Crystal, Space group, Case, Theory, Calculated band gap [eV]
MnFe2PdNi2, -, "(110) film, about 7 Å thick (on the ordered crystal's own axes), with Co for the outermost Mn", HSE06, 0.0
SrMgAg, P4/nmm, -, TM, 0.0